{"compound": "LaNdCl6", "space_group": "P-6", "method": "r2SCAN+rVV10 shifted to the HSE06 gap", "refractive index at 589 nm (E ⊥ c)": 1.91, "refractive index n in the crystallographic c direction at λ = 589 nm": 1.95}